Computed values

- tetragonal germanium oxide, Ge-site Si neighboring Ge-site Ga (Si(Ge)–Ga(Ge)), charge +1, spin 1, about Cs symmetry, nucleus: O with 1 Si at 1.83 Å and 2 Ge at 1.92 Å, 4.86 Å from the atom with the most spin, mean of 2 alike: PBEsol on HSE06 geometries (remark: not a gapped ground state in this method) isotropic ¹⁷O hyperfine coupling a -3.18 MHz, axial ¹⁷O hyperfine coupling b (A∥ = a + 2b) -6.70 MHz, quadrupole coupling eQVzz/h of ¹⁷O 6.11 MHz, net spin on the atom (in its Voronoi cell) 0.084 electrons
- w-Zn0.67Mg0.33O with 2.08% Zr and 2.08% compensating vacancies on the cation sublattice, stress-free, one quasi-random Zn30Mg16ZrO48 cell, lowest unconstrained path found for polarization reversal in 48 formula units: PBEsol (remark: not checked against measurements) switching barrier 30.8 meV per formula unit
- clean Cu(111) surface, C atom (in C4H10AlO; bonded to H, O and 2 C) of the adsorbed product of the step AlMe2(OiPr) → AlMe(OiPr)* + Me*, coverage 1.14 per nm²: RPBE ΔSCF on r2SCAN+rVV10 geometries (remark: not checked against measurements; the product may have lower forms) core-level C 1s binding-energy shift (relative to C bonded to H, O and 2 C in gaseous AlMe2(OiPr), after adding the adsorbate-free surface's work function) -0.83 eV
- reaction Ru(Me-amd)2(CO)2* → Ru(CH3NC(CH3)NCH2)(Me-amd)(CO)2* + H* on Ru(10-15) precovered with 5.9 CH3 per nm², 1.69 nm² cell, Me-amd: N,N'-dimethylacetamidinate: rev-vdW-DF2 (remark: the layer rearranges into a higher form than its reference, and a lower one may exist; the search may have missed a lower arrangement of the layer) C-H distance in the transition state (breaking bond) 1.57 Å, magnitude of the transition state's imaginary frequency (rigid slab) 1030 cm-1, net Bader charge on the adsorbate in the transition state -1.07 e, zero-point correction to the forward barrier -0.16 eV
- amorphous indium gallium zinc oxide with an atomic ratio of In:Ga:Zn = 1:4:1, O atom (bonded to 1 In and 2 Ga; 3.85 Å from the defect) at an O vacancy with one H 2.0 Å away (charge -1; as H on metal; the missing O was bonded to 1 In and 2 Ga; the metals nearest to the vacant site are Ga at 1.5 Å, In at 1.6 Å, Ga at 2.3 Å, Ga at 3.3 Å and Zn at 3.6 Å): LAK on r2SCAN geometries (remark: such values missed their lab check; a learned potential made the glass; metals trap two of the electrons, and in HSE06 such forms are almost never as stable as charge +1) quadrupole coupling C_Q of ¹⁷O 6.59 MHz
- cubic SrTiO3 (Pm-3m) with Hf on 12.5% of the Ti sites (2.1×10²¹ cm⁻³), periodic array of neutral dopants, at the undoped r2SCAN lattice, no spin-orbit coupling: LAK on r2SCAN geometries (remark: not checked against measurements; forms that distort the whole host were lower) band velocity relative to the undoped band's (corrected for the array's band folding, conduction band, at the level that one electron per dopant would reach) 0.97, spectral weight kept by the unfolded band (conduction band, at the level that one electron per dopant would reach) 95 %, share of the band on Hf (conduction band, at the level that one electron per dopant would reach) 3.3 %, share of the band on the replaced atom before doping (conduction band, at the level that one electron per dopant would reach) 12 %
- aminated monoclinic HfO2(001), with 3.8 bridging NH2 and 3.8 bridging OH per nm², surface Hf atom (bonded to 5 O and N, and to F of the adsorbate; 1.3 Å below the adsorbate-free surface's top heavy atom) beside reacted F2 (split into F (on N) and F (on Hf)), coverage 0.95 per nm²: r2SCAN ΔSCF on r2SCAN+rVV10 geometries (remark: its lab check passed, but had no case like this; the surface is metastable, as it has a lower form; its calibration, in a metal, may not carry over; other products may be lower; less sure for a transition metal in a compound) core-level Hf 4f7/2 binding energy (from the vacuum level of the adsorbate-free surface, calibrated to one measured line) 20.89 eV
- an O vacancy with added N near the interface of amorphous HfO2 on amorphous SiO2, 2.7 Å into the amorphous HfO2 from interface 1: TASK (remark: one site in one model; a metastable level in HSE06; the same calculation in HSE06 missed its lab check) transition level above valence band of amorphous HfO2 (+1/0) 1.35 eV, transition level above valence band of amorphous HfO2 (0/-1) 1.53 eV
- non-crystalline In-Ga oxide of metal composition In:Ga = 1:2, Ga atom (bonded to 4 O; 3.97 Å from the defect) at an O vacancy (charge 0; the missing O was bonded to 2 In and 1 Ga; nearest metals Ga at 1.6 Å, In at 1.7 Å, In at 2.7 Å, In at 2.9 Å and Ga at 3.4 Å): HSE06 on r2SCAN geometries (remark: such values missed their lab check; a learned potential made the glass) quadrupole coupling C_Q of ⁷¹Ga 13.9 MHz
- monolayer MoS2, one impact of a neutral 50 eV Ar atom, incident at 55° from the normal, on a line that passes 1.18 Å from S at the top and 1.53 Å from S at the top, slab at 0 K, at the moment of the greatest force on the projectile: r2SCAN molecular dynamics (remark: one trajectory, not a mean) force on the projectile 26.8 eV/Å, distance from the projectile to the nearest S atom 1.62 Å, depth of the projectile (below the host's highest atom, negative above it) -1.40 Å, kinetic energy of the projectile 35.82 eV
- α-cristobalite SiO2(101) slab with a surface Cl density of 4.9 atoms/nm², Cl atom (in CH3AlCl; bonded to Al) of reacted AlMe2Cl (split into CH3AlCl2 (with Cl from the slab, on Cl) and CH3 (on Si)), coverage 0.61 per nm²: PBEsol ΔSCF on r2SCAN+rVV10 geometries (remark: not checked against measurements; other products may be lower) core-level Cl 2p3/2 binding-energy shift (relative to Cl bonded to Al in gaseous AlMe2Cl) -0.70 eV
- hydroxyl-terminated MgO(111) with 13.1 bridging OH groups per square nanometer, surface O atom (bonded to H, and to C of the adsorbate; donating an H bond to F; 2.4 Å above the adsorbate-free surface's top heavy atom) beside reacted CF2 (split into CHFO (with OH from the slab, with no bond to the surface) and F (on Mg)), coverage 1.09 per nm²: r2SCAN ΔSCF on r2SCAN+rVV10 geometries (remark: its lab check passed, but had no case like this; other products may be lower) initial-state part of the O 1s shift (relative to the substrate's own line) 4.58 eV
- ordered Hf0.5Zr0.5O2 (space group Pc), O-site C (C(O)), on the O site with 1 Hf + 2 Zr neighbours at a mean 2.11 Å, net spin 1 μB at charge +1 and 0 μB at charge 0, in a metastable form at charge +1: HISS (remark: one charge is never the lowest (negative U); this method missed its lab check) transition level above valence band (+1/0) 3.68 eV, transition level below conduction band (+1/0) 2.82 eV
- the reaction 11/4 Hf(N(CH3)2)4(g) + 1/2 Si2Cl6(g) → Hf2Si(s) + 3/4 HfCl4(g) + 11 CH3NCH2(g) + 11/2 H2(g): r2SCAN+rVV10//rev-vdW-DF2 (remark: this method missed its lab check, putting depositions too far uphill) electronic reaction energy 15.67 eV, reaction free energy with each gas at 1 bar (200 °C) 4.42 eV, reaction free energy with each gas at 1 bar (300 °C) 2.46 eV, reaction free energy with each gas at 1 bar (400 °C) 0.50 eV
- bulk solid phase of LaCl3 (space group P63/m), etch reaction LaCl3(s) + 2 Hdmae(g) → LaCl(dmae)2(g) + 2 HCl(g) (dmae = 2-dimethylaminoethoxide): ωB97M-V//r2SCAN+rVV10 (remark: only r2SCAN+rVV10 has a lab check's verdict) overall reaction energy per atom removed 3.62 eV
- hydroxylated bixbyite Y2O3(111), with 3.1 bridging OH per nm², O atom (in C5H7O2; bonded to C, and to Y of the surface; accepting an H bond from O) of reacted acetylacetone (enol) (split into C5H7O2 (on Y) and H (on O)), coverage 0.52 per nm²: r2SCAN ΔSCF on r2SCAN+rVV10 geometries (remark: not checked against measurements; other products may be lower) core-level O 1s binding-energy shift (relative to O bonded to C in gaseous Hacac) -1.48 eV, initial-state part of the O 1s shift (relative to O bonded to C in gaseous Hacac) -0.24 eV, final-state (screening) part of the O 1s shift (relative to O bonded to C in gaseous Hacac) -1.24 eV
- diffusion of the pair of substitutional P and a vacancy on Al sites along the Σ5 (310)[001] symmetric tilt grain boundary in CsCl-type IrAl: PBEsol (remark: not checked against measurements) migration barrier (along [001]) 1.59 eV
- 4H-SiC (space group P63mc), Ga on Si's site next to interstitial F, 4H polytype, charge -1, spin 1/2, on the hexagonal site of Si, about C1 symmetry, nucleus: Si with 4 C at 1.83 to 1.89 Å, 1.83 Å from the atom with the most spin, mean of 2 alike: HSE06 (remark: this charge is never the stable one; the isotropic part lacks core polarization) principal ²⁹Si hyperfine value (smallest in size) 27.6 MHz, principal ²⁹Si hyperfine value (middle in size) 29.6 MHz, principal ²⁹Si hyperfine value (largest in size) 31.5 MHz
- non-crystalline In-Ga oxide of metal composition In:Ga = 3:1, O atom (bonded to 3 In; 3.79 Å from the defect) at an O vacancy (charge 0; the missing O was bonded to 4 In; nearest metals In at 1.8 Å, In at 2.0 Å, In at 2.4 Å, In at 2.6 Å and In at 3.3 Å): HSE06 on r2SCAN geometries (remark: such values missed their lab check; a learned potential made the glass; it may ionize in a larger cell) quadrupole coupling C_Q of ¹⁷O 4.81 MHz
- extra Cu atom at an interstitial site near the amorphous Al2O3/amorphous InGaZn4O7 interface, 1.8 Å into the amorphous Al2O3 from interface 1, bonded to 4 O at charge +3, bonded to 4 O at charge +1: HSE06 (remark: one site in one model; not converged with the cell's size; this method missed its lab check) effective correlation energy U (charge +2) 1.97 eV
- Co(tmeda)(C2H4)Cl adsorbed on Co(0001), tmeda: tetramethylethylenediamine: rev-vdW-DF2 (remark: this method missed its lab check; a bond is so stretched that an adsorbate may be little more than its pieces; some starts fell apart, so it may be short-lived) formation energy (against Co(s), CH4(g), NH3(g), HCl(g) and H2(g)) 5.27 eV
- β-ZrF4 (100) facet, reaction Zr* + 4 F* + 3 Htfac(g) → Zr vacancy + ZrF(tfac)3(g) + 3 HF(g) (tfac = trifluoroacetylacetonate) at a top Zr atom (originally bonded to 6 F), 1.54 nm² cell: ωB97M-V//r2SCAN+rVV10 (remark: r2SCAN+rVV10 missed its lab check on which materials etch) overall reaction energy per atom removed 2.93 eV
- transition structure for gas-phase ligand exchange, Sn(CH3)4 + SiH3N(CH3)2 → Sn(N(CH3)2)(CH3)3 + SiH3CH3, singlet path: ωB97X-D3(BJ) Sn-C distance (breaking bond) 2.52 Å, Sn-C Mayer bond order (breaking bond) 0.47, Si-N distance (breaking bond) 1.84 Å, Si-N Mayer bond order (breaking bond) 0.73, Sn-N distance (forming bond) 2.21 Å, Sn-N Mayer bond order (forming bond) 0.43
- HfO2:Y (Pca2₁, 6.25% cation-site substitution, 1.56% of O sites vacant for charge balance), clamped to the polar phase's (111) plane at -3% biaxial strain, in its own lowest orientation, one quasi-random Hf30Y2O63 cell: HSE06 on r2SCAN+rVV10 geometries (remark: not checked against measurements) highest filled level relative to the polar Pca21 film's (aligned at the anions) 0.01 eV, lowest empty level relative to the polar Pca21 film's (aligned at the anions) 0.81 eV